r²SCAN run on tetragonal NbTiWZn (P4mm) finished: Ti 3d PDOS per atom integrated over occupied states = 3.0, occupied Ti 3d band centre relative to E_F = -1.55 eV, Nb 4d PDOS per atom integrated over occupied states = 4.5, occupied Nb 4d band centre relative to E_F = -2.12 eV, W 5d PDOS per atom integrated over occupied states = 5.1, occupied W 5d band centre relative to E_F = -2.02 eV
r²SCAN run on BaPtGe2Si (I4mm) finished: formation enthalpy = -0.65 eV per atom
r²SCAN shifted to the HSE06 gap run on orthorhombic AgGe4Rb3 (Pmmn) finished: refractive index along the a axis at 589 nm = 3.47, n_b(589 nm) = 3.23, refractive index at 589 nm for light polarized along c = 4.24
HSE06 run on rhombohedral La2NiO6Os (R-3) finished: theoretical min. direct gap = 1.96 eV
r²SCAN+rVV10 run on monoclinic Br5Ca4Sb (C2/m) finished: energy separation between the two highest valence bands = 0.83 eV
r²SCAN+rVV10 run on rhombohedral AcFrS2 (R-3m) finished: energy above hull (E_hull) = 0.0 meV atom⁻¹, theoretical density = 6.02 g/cm3, ΔH_f (incl. SOC) = -2.148 eV per atom
r²SCAN+rVV10 run on orthorhombic As4BaSr2 (Fdd2) finished: 44 component of the elastic stiffness tensor in Voigt notation = 21.7 GPa, 55 component of the elastic stiffness tensor in Voigt notation = 20.3 GPa, 66 component of the elastic stiffness tensor in Voigt notation = 27.8 GPa
HSE06 run on cubic Na3PTe4 (I-43m) finished: theoretical energy gap = 0.33 eV